Computed values

SCAN predicts that antiperovskite La3InN (No. 221) has a D(E) averaged from about 0.2 eV below to about 0.2 eV above E_F of 0.445 states/eV per atom.